Calculated properties

| Compound | Symmetry | Case | Theory | Remark | Result |
|---|---|---|---|---|---|
| CaRh₂GaSi | P4/nmm, No. 129 | (100) facet, 4.1 Å thin film | DFT (PBEsol) | - | vacuum work function 3.95 eV |
| CaNb₂IrPt | Fmm2, No. 42 | - | DFT (PBEsol) | - | volume per atom 20.5 Å³/atom |
| Ca₂YAu₃ | Cmmm, No. 65 | - | r2SCAN+SOC | - | formation energy -0.88 eV/atom |
| Ca₂Pt₇GaP₃ | I4̄m2, No. 119 | neutral Ga-on-Pt antisite defect (site 1 of 4), 26-atom host supercell | WC | - | density of states within about 0.4 eV of the Fermi energy 0.367 states/eV per atom |
| Ti₂Co₃Si | P6₃/mmc, No. 194 | (101̄0) facet, 8.3 Å thin film | r2SCAN meta-GGA | - | density of states within about 0.2 eV of the Fermi energy 1.057 states/eV per atom |
| Pd₈Si₂S | C2/m, No. 12 | - | r2SCAN meta-GGA | - | minimum distance between any two atoms 2.338 Å |
| Ti₈C₅O₃ | R3̄m, No. 166 | neutral missing Ti atom (next to 4 C and 2 O), 32-atom host supercell | DFT (PBEsol) | - | density of states within about 0.4 eV of the Fermi energy 0.321 states/eV per atom |
| In₄GaP₄Sb | Imm2, No. 44 | (100) facet, 8.4 Å thin film | BEEF-vdW | doubtful: it includes the strain energy of another functional's geometry | surface energy 0.54 J/m^2 |
| Rh₂PdSn | I4/mmm, No. 139 | (100) facet, 8.1 Å thin film | r2SCAN meta-GGA | - | theoretical energy gap 0.00 eV |
| strontium monofluorophosphate (SrPO₃F) | P2₁/c, No. 14 | (001) facet, 10.3 Å thin film | DFT (PBEsol) | - | ionization energy 6.88 eV |
| V₂Pd₉Bi | P4/mmm, No. 123 | neutral missing Pd atom (site 4 of 4), 24-atom simulation cell, with respect to the elemental phases | SevenNet-0 (machine-learned potential) | - | E_form 1.04 eV |
| MgCd₅S₂Se₄ | R3, No. 146 | neutral missing Cd atom (next to 4 Se), 24-atom simulation cell, with respect to the elemental phases | vdW-DF2 | doubtful: it includes the strain energy of another functional's geometry | E_form 2.58 eV |